Q: What does optB88-vdW//rev-vdW-DF2 give for cyclo[C(CHCH)CHCHCHCHCH]* + O* → cyclo[C(CHC)CHCHCHCHCH]* + OH* on Ru(10-11) (remark: not checked against measurements)?
A: The ΔE_rxn (species adsorbed separately) is 0.28 eV.

Q: What does r2SCAN+rVV10//rev-vdW-DF2 give for the reaction CH3CH* → CH2CH* + H* on Al-terminated Al3Ta(110) (remark: not checked against measurements)?
A: The ΔE_rxn (species adsorbed separately) is 0.72 eV.